{"compound": "adsorbate-free W(110)", "system": "surface W atom (bonded to 2 H and 10 W; 0.1 Å above the adsorbate-free surface's top heavy atom) beside intact adsorbed H2, coverage 0.88 per nm²", "method": "r2SCAN ΔSCF on r2SCAN+rVV10 geometries", "remark": "its lab check passed, but had no case like this; partly dissociated, with a bond stretched by over 18%; at best metastable, as a reacted form is lower", "core-level W 4f7/2 binding energy (from the Fermi level, calibrated to one measured line) [eV]": 30.98, "core-level W 4f7/2 binding-energy shift (relative to the substrate's own line) [eV]": -0.41, "initial-state part of the W 4f7/2 shift (relative to the substrate's own line) [eV]": -0.31, "final-state (screening) part of the W 4f7/2 shift (relative to the substrate's own line) [eV]": -0.10}